{"compound": "PrMnSi", "space_group": "No. 129", "method": "DFT (r2SCAN)", "remark": "4f moments left out", "logarithmic volume derivative of the magnetic moment": 0.55, "incompressibility K [GPa]": 72.2}
{"compound": "ScHfN", "space_group": "No. 156", "method": "DFT (r2SCAN)", "logarithmic volume derivative of the magnetic moment": -0.69, "incompressibility K [GPa]": 139}